Calculated properties

## orthorhombic SiCN₂ in Pmn2₁, #31, (111) surface plane
r²SCAN results
remark: may be polar
surface energy: 0.98 J/m2